Simulation summary

Q: What does r2SCAN meta-GGA give for BaCo2Sb2 (I4/mmm) (on the lattice of BaRh2Sb2) (remark: without LO-TO splitting)?
A: The highest zone-center phonon frequency is 231 cm⁻¹.